[HSE06 on r2SCAN geometries] amorphous In-Ga oxide (In:Ga = 1:1), nearest metal to an H on metal at an O vacancy holding two H (charge 0) (remark: such values missed their lab check; a learned potential made the glass; some sites include a lasting rearrangement of the glass): arithmetic mean of the unsigned ⁷¹Ga quadrupole couplings C_Q (eQV_zz/h) at 9 such gallium sites = 20.2 MHz, magnitude of the weakest ⁷¹Ga NMR quadrupolar coupling C_Q among 9 such Ga sites = 12.7 MHz, maximum absolute ⁷¹Ga quadrupolar coupling constant C_Q among 9 sites where that atom is Ga = 31.9 MHz, standard deviation (1σ) of the magnitude of the ⁷¹Ga quadrupolar coupling constant C_Q over 9 sites where that atom is Ga = 5.6 MHz, mean ⁷¹Ga quadrupolar coupling strength C_Q (magnitude) over 6 sites bonded to 3 O and 1 H = 19.3 MHz, mean ⁷¹Ga quadrupolar coupling strength C_Q (magnitude) over 3 sites bonded to 4 O and 1 H = 22.0 MHz
[rev-vdW-DF2] SiHCl₃ on the Si-terminated (110) surface of Mo₃Si precovered with 11.8 N/nm², slab cell with a surface area of 1.35 nm² (remark: the surface itself rearranges; the layer rearranges into a lower form than its reference; may include a further rebuilding of the surface): largest Cl-Si bond length inside the adsorbate = 2.06 Å, d(Si–H) in the adsorbate = 1.48 Å
[HSE06] ZnO (zinc oxide), Pb_Zn defect, μ_tot(q = +1) = 1 μB, μ_tot(q = 0) = 0 μB (remark: such values missed their lab check): photoluminescence linewidth at 0 K for recombination of a valence-band hole with the defect in charge state 0 = 0.43 eV
[RPBE//rev-vdW-DF2] reaction Mo(C6H6)2* → Mo(cyclo[CCHCHCHCHCH])(C6H6)* + H* on Mo(321) precovered with 10.8 O per nm², slab cell with a surface area of 1.67 nm² (remark: any barrier to entering the layer is left out): saddle-point energy with respect to the gaseous reactant = 0.85 eV
[RPBE//rev-vdW-DF2] Ir(EtCp)(chd) adsorbed on Ir(111) precovered with 5.6 NH per nm², 1.61 nm² cell, chd: 1,3-cyclohexadiene (remark: the same calculation in rev-vdW-DF2 missed its lab check on clean surfaces; the layer rearranges into a lower form than its reference; the search may have missed a lower arrangement of the layer): binding energy to the surface (negative if bound) = 0.50 eV
[r2SCAN] regular Si–Si bond with an extra H near the interface of SiO₂ on Si₀.₇₅Ge₀.₂₅(001) strained to the silicon lattice, at a depth of 1.5 Å in the Si₀.₇₅Ge₀.₂₅ from interface 1 (remark: one site in one model; shallow levels aren't counted; the passivant doesn't stay bonded at the defect; the defect moves or rebonds away from this site): stable charge state q at E_F = E_V (Si₀.₇₅Ge₀.₂₅) = 0.00 e, stable charge q at the Si₀.₇₅Ge₀.₂₅ conduction-band edge Fermi level position = -1 e
[RPBE//rev-vdW-DF2] surface reaction AlH(CH₃)₂(ads) → Al(CH₃)₂(ads) + H(ads) on CoAl(110) (Al/Co termination, Al precoverage 14.3 nm⁻²), slab cell with a surface area of 0.91 nm² (remark: it may split as it lands): reaction barrier measured from the adsorbed reactant = 0.17 eV
[r2SCAN+rVV10] hydroxylated m-HfO₂(-111) with 2.3 terminal and 2.3 bridging OH groups per nm², gain peak (mostly the umbrella of CH3 bonded to Al) in the infrared difference spectrum (after less before, reacting groups only, field normal to the surface, 20 cm-1 line width) of the step O-H* + AlMe3 → O-AlMe2* + CH4, 1.3 nm² per periodic cell (remark: such values missed their lab check in r2SCAN+rVV10; the product may have lower forms): vibrational frequency in the harmonic approximation = 1211 cm⁻¹